At the HSE06 level, YMnFeO$_{4}$ [P2/m, #10] shows a computed E$_{g}$ (direct) of 1.40 eV. According to r²SCAN+rVV10, Mn2VS3 [Cm] has a computed E$_{g}$ (direct) of 1.05 eV. At the HSE06 level, yttrium dititanate (Y$_{2}$Ti$_{2}$O$_{7}$) [P2$_{1}$, #4] shows a computed E$_{g}$ (direct) of 4.73 eV. At the HSE06 level, NbVO$_{5}$ [P4/n, #85] shows a computed E$_{g}$ (direct) of 3.29 eV.